First-principles data

| Crystal | Symmetry | Case | Method | Remark | Result |
|---|---|---|---|---|---|
| the aqueous cleavage of the Si-O bond of Si(OH)2F-OSi(OH)3 (a cluster model of SiO2) by H3PO4 | - | 3 further explicit waters, etchant at 1 mol/L, associative path | ωB97M-V/SMD//B3LYP-D4 | this method missed its lab check | G_rel of the product complex (25 °C, reference: infinitely separated reactants) 38.3 kJ mol⁻¹ |
| freestanding corundum-type Al₂O₃ (α phase, R3̄c) nanosheet with (101̄0) faces and a thickness of 12 cation layers | - | indexed with a = 4.8 Å, b = 4.8 Å, c = 13.0 Å, 3 × (O → 2 F) per 62 Å² surface cell on each side | PBEsol on r2SCAN+rVV10 geometries | not checked against measurements | specific surface energy (mean of both faces, relative to the crystal and free HF and H2O at 0 K) 0.49 J m-2; energy relative to the bulk α (corundum, R-3c) phase and free HF and H2O at 0 K 78.4 meV per cation; ΔE per O → 2 F exchange vs. the bare slab (HF in, H₂O out, negative if favorable) -2.314 eV; magnitude of the vacuum-level offset between the two faces 0.01 eV |
| AuPb3 | I-42m | r2SCAN structure | LAK + Boltzmann transport with a constant mean free path | the same calculation in r2SCAN missed its lab check; a component's sign depends on the scattering that is assumed | ordinary low-field Hall coefficient RH for B ∥ a at 295 K (negative for electrons) 0.969 ×10⁻¹⁰ m³/C; initial slope dρ_H/dB of the ordinary Hall resistivity at 295 K for B ∥ c (negative if electron-like) -0.749 ×10⁻¹⁰ m³/C; orientation-averaged normal Hall coefficient at 295 K (low field, negative for n-type conduction) 0.396 ×10⁻¹⁰ m³/C |
| Al-terminated θ-CuAl₂(001) surface with one Al atom at 4.7 Å depth replaced by Ti | - | - | BEEF-vdW on rescaled rev-vdW-DF2 geometries | the same calculation in rev-vdW-DF2 missed its lab check on pure metals | substitutional formation energy E_form (Ti supplied by solid titanium, Al removed to solid aluminum) -0.31 eV |
| F_O in amorphous In-Ga-Zn-O (In:Ga:Zn = 1:3:2) | - | O site originally coordinated by three Ga at 1.85, 1.87 and 1.89 Å, Fermi level at the CBM, relative to ½F₂ and ½O₂ | r²SCAN | a learned potential made the glass; not checked against measurements; one site in one model; the ion has left its site, so it's more like an interstitial near a neutral vacancy | energy required to form the defect in charge state -1 1.25 eV |
| InGaZnO₄ in the amorphous state | - | O atom (bonded to 2 In and 1 Ga; 3.40 Å from the defect) at an O vacancy (charge +2; the missing O was bonded to 2 In and 2 Zn; nearest metals Zn at 2.1 Å, In at 2.3 Å, In at 2.4 Å, Zn at 2.6 Å and Ga at 3.2 Å) | HSE06 on r2SCAN geometries | such values missed their lab check; a learned potential made the glass | ¹⁷O C_Q 5.01 MHz |
| the reaction Ta(CH3)(NH3)Cl2* → Ta(CH3)(NH2)Cl2* + H* on N-terminated ε-TaN(10-11) | - | - | harmonic transition-state theory on optB88-vdW//rev-vdW-DF2 | the same calculation in rev-vdW-DF2 missed its lab check on barriers | lg(k_fwd/s⁻¹) at 200 °C 7.1; lg(k_fwd/s⁻¹) at 300 °C 8.2; lg(k_fwd/s⁻¹) at 400 °C 9.0; log₁₀(k_−1/s⁻¹), reverse step, per site with θ = 1 for each reacting adsorbate, T = 300 °C -5.1 |
| (112) slab of tetragonal MoSi₂ with one I atom substituted at the Mo site 3.1 Å below its Si-terminated surface | - | - | BEEF-vdW on rescaled rev-vdW-DF2 geometries | the same calculation in rev-vdW-DF2 missed its lab check on pure metals; metastable, as a structure with a displaced host atom lies over 1 eV lower; reference state: metastable, as a structure with a displaced host atom lies lower | solute segregation energy (zero at the corresponding site 5.0 Å deep, negative where this site is more stable) -0.94 eV |
| C | Fd3̄m | C knock-on, 4-fold coordinated by C, 184 atoms in the cell, 0 K, knock-on direction ≈3° from [1̄1̄1̄] and 69° from an outward bond vector, C atom 4.6 Å ahead and 0.2 Å off that line, one run with recoil energy 32.6 eV | HSE06 on r2SCAN geometries | not checked against measurements; run without spin, though a magnetic state lies lower | stored energy E_stored of the displacement damage after structural relaxation 18.96 eV |
| amorphous SiBCN containing 8 atomic percent hydrogen (modeled as Si₂₈B₂₄N₅₄C₈H₁₀) | - | reaction Si-N + H2O → Si-OH + H-N of one molecule with one Si-N bond, one typical site: 1.74 Å bond, attacked Si with 4 N neighbors, leaving N with 1 B and 2 Si neighbors, angles to the bond 116° and 121° | r2SCAN+rVV10 | not checked against measurements; the glass is a bond-switching model; other bonds change too; this glass's gap and easiest reactions may be those of defects | encounter complex energy relative to the infinitely separated molecule and glass 0.11 eV |
| gas-phase ion-pair formation e⁻ + GeEtCl → GeEt⁺ + Cl⁻ + e⁻ | - | - | ωB97M-V//ωB97X-D3(BJ) | not checked against measurements | 0 K thermochemical threshold energy 7.34 eV |
| a free-standing (-101) film of 8 cation layers cut from monoclinic (P21/c) ZrO2 | - | with 3 HF taken up on each face per 35 Å² cell | r2SCAN+rVV10 | not checked against measurements | ⟨dM–OH⟩ for surface μ_3-OH 2.31 angstrom; average Bader charge on surface OH groups coordinated to 3 metal atoms -0.69 e; mean d(M–H₂O) for surface H₂O bonded to 1 cation 2.26 angstrom; average Bader charge of surface H₂O bonded to 1 cation 0.05 e |
| gaseous AlCl(OEt) | - | name: chloro(ethoxo)aluminium | ωB97X-D3(BJ) | - | Hirshfeld charge of the aluminum atom 0.47 e; Hirshfeld charge of the chlorine atom -0.22 e; Hirshfeld charge of the OEt ligand -0.24 e; Hirshfeld atomic spin population of aluminum 0.84; Hirshfeld atomic spin population of chlorine 0.10; Hirshfeld spin population on the ethoxy ligand 0.06 |
| gas-phase dissociative ionization e⁻ + SbH2(NEtMe) → SbH2 + NEtMe⁺ (rearranged) + 2 e⁻ | - | - | PBE0-D3(BJ)//ωB97X-D3(BJ) | not checked against measurements | 0 K thermochemical threshold energy 7.18 eV |
| porous carbon-doped oxide (SiCOH) with a methyl-to-silicon ratio of 2:3 (Si₂₇C₁₈O₄₅H₅₄ supercell) | - | reaction Si-O + HBr → Si-Br + H-O of one molecule with one Si-O bond, one bond chosen as representative, 1.61 Å long, coordination 4 O at the attacked Si and 2 Si at the leaving O, angle at that O 143° | r2SCAN on r2SCAN+rVV10 geometries | the same calculation in r2SCAN+rVV10 missed its lab check on reaction energies; the glass is a bond-switching model | reaction energy ΔE referenced to the isolated molecule and the bare glass, negative if favorable 0.61 eV |
| reaction TiBr* + H* → Ti* + HBr* on Si-terminated C49-TiSi2(021) (axes a < c < b) | - | - | harmonic transition-state theory on optB88-vdW//rev-vdW-DF2 | the same calculation in rev-vdW-DF2 missed its lab check on barriers; only an estimate, as no saddle converged | log10 of the forward rate constant in s⁻¹ at 200 °C, per site at unit coverages -13.0; log10 of the forward rate constant in s⁻¹ at 300 °C, per site at unit coverages -8.4; log10 of the forward rate constant in s⁻¹ at 400 °C, per site at unit coverages -5.1; log₁₀(k_−1/s⁻¹), reverse step, per site with θ = 1 for each reacting adsorbate, T = 300 °C 12.0 |
| F-terminated amorphous SiO₂ (4.1 F nm⁻²) | - | reaction Ru(tmm)(CO)3 → Ru(tmm)(CO)2* + CO (Ru(tmm)(CO)3 = tricarbonyl(trimethylenemethane)ruthenium), 1.45 nm² slab cell, gas phase at 10 Pa | transition-state theory on optB88-vdW//r2SCAN+rVV10 | r2SCAN+rVV10 missed its lab check on sticking probabilities; a lower path may exist; one patch of a glass that a learned potential made; the slab has a lower form | Arrhenius activation energy for reaction from the adsorbed state (250 °C) 2.12 eV; log k (base 10, k in s⁻¹) for the surface reaction from the adsorbed state at 250 °C -6.6; lg(k_rev/s⁻¹), T = 250 °C 9.3; log10 of the reaction probability at 250 °C -16.2 |
| adsorbate-free Ru (0001) facet | - | C atom (in C6H14N; bonded to H, N and 2 C; one of 2 alike) of the adsorbed product of the step SiH3(NiPr2) → SiH3* + NiPr2*, areal coverage of 0.99 per square nanometer | PBEsol ΔSCF on r2SCAN+rVV10 geometries | not checked against measurements; the product may have lower forms | core-level C 1s binding-energy shift (relative to C bonded to H, N and 2 C in gaseous SiH3(NiPr2), after adding the adsorbate-free surface's work function) -1.03 eV |
| gas-phase release of a singly charged iodine cation from MnI₂⁺ to form MnI | - | - | ωB97M-V//ωB97X-D3(BJ) | not checked against measurements; includes a large, rough spin-orbit shift; spin-contaminated | ΔE_diss(0 K) 4.10 eV |
| m-HfO₂ | - | hafnium-site cobalt, charge 0, spin 5/2, about C1 symmetry, nucleus: O with 1 Co at 2.11 Å and 3 Hf at 2.14 to 2.26 Å, 2.11 Å from the atom with the most spin | HSE06 | a lower, rearranged state exists | PAW-sphere p spin population of the atom 0.092 electrons |
| ZrO₂ (Pca2₁) doped with Ce at 6.25% of the cation sublattice | - | zero stress, single Zr₃₀Ce₂O₆₄ SQS, single domain, axis 1 ∥ long axis, axis 3 ∥ P (fluorite reference) | LDA | not checked against measurements | 33 component of the piezoelectric strain tensor d -4.0 pm/V; 31 component of the piezoelectric strain tensor d -0.3 pm/V; 32 component of the piezoelectric strain tensor d -2.9 pm/V; 15 component of the piezoelectric strain tensor d -1.5 pm/V; 24 component of the piezoelectric strain tensor d 9.4 pm/V; film piezoelectric modulus d33,f under substrate clamping, along c -5.19 pm/V |
| clean GaAs(001) β2(2×4) | - | reaction Al(CH3)3(g) → Al(CH3)2* + CH3* (dissociative adsorption; Al(CH3)2 goes to the As atom and CH3 to the Ga atom) at a threefold atom at the trench's edge and the dimer atom that it bears (bare Ga and bare As), periodic surface cell, 2.55 nm² | r2SCAN+rVV10 | not checked against measurements | adsorption energy before reaction, E(adsorbed) − E(separated) -1.19 eV; E_rxn (product vs. separated reactants) -1.21 eV |
| NH(CH3)2 adsorbed on clean Rh(111) | - | adsorbed without dissociation, 1.01/nm² | r2SCAN+rVV10 | - | sum of the net atomic Bader charges over the adsorbate 0.17 e; work function change upon adsorption -1.15 eV |
| Si(100)-(2×1), with one H on each dimer atom | - | etch step (*Si)2(*SiH)SiCl + H2O(g) → (*Si)2SiCl(OH) + *SiH2 (H2O breaking the Si-Si dimer bond), 1.18 nm² cell | r2SCAN+rVV10 | its k-points omit Γ, so the gap may be too wide | highest occupied orbital energy of the initial slab on the absolute vacuum scale -5.46 eV; energy of the lowest unoccupied state of the initial slab, referenced to vacuum -3.78 eV |